DFT results

## Ni$_{2}$GeSi (P2$_{1}$/m), at p = 4 GPa
DFT-PBE results
V/N: 12.7 Å^3/atom

## GeSb$_{2}$STe$_{3}$, two-dimensional (2D) nanosheet, uniaxially strained in-plane by +3%, normal to a shortest lattice vector, remaining dimensions unchanged
DFT-PBE results
CBM effective mass: 0.12 mₑ

## ZrGeO$_{4}$ (P-4m2)
LAK results
remark: doubtful: it includes the strain energy of another functional's geometry
enthalpy of formation: -2.57 eV atom⁻¹

## Zr2Mo2C3Si (P63mc), -1% uniaxial strain along [0001]
DFT-PBEsol results
calculated electronic band gap: 0.00 eV